Calculated properties

| Crystal | Symmetry | System | Theory | Remark | Result |
|---|---|---|---|---|---|
| CdZn₃O₄ | Pm | +1.5% (001) biaxial strain | r2SCAN | - | mean electron mass 0.13 electron masses |
| CuGaAsF | I212121 | - | PET-MAD-S 1.6 (machine-learned potential) | - | lowest optical phonon at the zone centre (negative if imaginary) 40.72 cm⁻¹ |
| WSSe | R3m | - | LDA | doubtful: it includes the strain energy of another functional's geometry | energy of formation -0.80 eV per atom |
| Al₂PAs | R3m | -1.5% axial strain in the [0001] direction | r2SCAN+D4 | - | hole mass (harmonic mean over directions) 0.313 m_e; energy relative to the unstrained cell 2.327 meV/atom; uniaxial stress, positive in tension -2.297 GPa |